Calculated properties

We ran r²SCAN on Ti2Co3Al2 [R3m] (remark: doubtful: two programs disagree under PBEsol) and found that its degree of spin polarisation around E_F is -8.06 %.